1. gas-phase reaction BiCl2(NH2) → BiCl2 + NH2: a collision-limit estimate on ωB97M-V//PBE0-D3(BJ) (remark: not checked against measurements) log10 of an upper bound on the high-pressure rate constant in s⁻¹ (200 °C) -7.8, log10 of an upper bound on the high-pressure rate constant in s⁻¹ (300 °C) -3.4, log10 of an upper bound on the high-pressure rate constant in s⁻¹ (400 °C) -0.2
2. the gas-phase reaction Pt(iPrCp)2 → Pt(iPrCp) + iPrCp: a collision-limit estimate on PBE0-D3(BJ) (remark: not checked against measurements) log10 of an upper bound on the high-pressure rate constant in s⁻¹ (200 °C) -14.1, log10 of an upper bound on the high-pressure rate constant in s⁻¹ (300 °C) -7.8, log10 of an upper bound on the high-pressure rate constant in s⁻¹ (400 °C) -3.4
3. the gas-phase reaction Fe(thd)2 → Fe(thd) + thd, thd: 2,2,6,6-tetramethyl-3,5-heptanedionato: a collision-limit estimate on ωB97M-V//PBE0-D3(BJ) (remark: not checked against measurements; a ground state's spin is unsure) log10 of an upper bound on the high-pressure rate constant in s⁻¹ (200 °C) -31.7, log10 of an upper bound on the high-pressure rate constant in s⁻¹ (300 °C) -22.3, log10 of an upper bound on the high-pressure rate constant in s⁻¹ (400 °C) -15.7
4. gas-phase reaction SbH2I → SbH2 + I: a collision-limit estimate on ωB97M(2)//PBE0-D3(BJ) (remark: not checked against measurements) log10 of an upper bound on the high-pressure rate constant in s⁻¹ (200 °C) -7.2, log10 of an upper bound on the high-pressure rate constant in s⁻¹ (300 °C) -3.2, log10 of an upper bound on the high-pressure rate constant in s⁻¹ (400 °C) -0.4
5. gas-phase reaction In(OH) → In + OH: a collision-limit estimate on r2SCAN-D4//PBE0-D3(BJ) (remark: not checked against measurements; spin-orbit coupling is treated only roughly) log10 of an upper bound on the high-pressure rate constant in s⁻¹ (200 °C) -27.4, log10 of an upper bound on the high-pressure rate constant in s⁻¹ (300 °C) -20.0, log10 of an upper bound on the high-pressure rate constant in s⁻¹ (400 °C) -14.8
6. the gas-phase reaction [Ga(SH)3]2 → 2 Ga(SH)3: a collision-limit estimate on CCSD(T)//PBE0-D3(BJ) (remark: not checked against measurements) log10 of an upper bound on the high-pressure rate constant in s⁻¹ (200 °C) 8.7, log10 of an upper bound on the high-pressure rate constant in s⁻¹ (300 °C) 10.4, log10 of an upper bound on the high-pressure rate constant in s⁻¹ (400 °C) 11.7
7. gas-phase reaction Ga(dmae) → Ga + dmae, dmae: 2-dimethylaminoethoxo: a collision-limit estimate on r2SCAN-D4//PBE0-D3(BJ) (remark: not checked against measurements) log10 of an upper bound on the high-pressure rate constant in s⁻¹ (200 °C) -27.1, log10 of an upper bound on the high-pressure rate constant in s⁻¹ (300 °C) -19.4, log10 of an upper bound on the high-pressure rate constant in s⁻¹ (400 °C) -13.9
8. gas-phase reaction Cu(nacnac)2 → Cu(nacnac) + nacnac, nacnac: N,N'-dimethyl-2,4-pentanediiminato: a collision-limit estimate on r2SCAN-D4//PBE0-D3(BJ) (remark: not checked against measurements) log10 of an upper bound on the high-pressure rate constant in s⁻¹ (200 °C) -8.2, log10 of an upper bound on the high-pressure rate constant in s⁻¹ (300 °C) -3.1, log10 of an upper bound on the high-pressure rate constant in s⁻¹ (400 °C) 0.5